Simulation summary

Al₂BeSiO₆ (Pnma) by DD-RSH-CAM => calculated lowest direct band-to-band transition energy minus band gap in DD-RSH-CAM 0.00 eV
palladium(II) selenide (110) (P4₂/m) by r2SCAN meta-GGA => E_surf 0.76 J m⁻²
Mg₇Y₂ (R3m) by r2SCAN meta-GGA => heat of formation 0.00 eV/atom
K2MoO4 (C2/m) by HSE06 hybrid DFT => calculated minimum direct band gap 6.02 eV, calculated SOC-corrected band gap 5.87 eV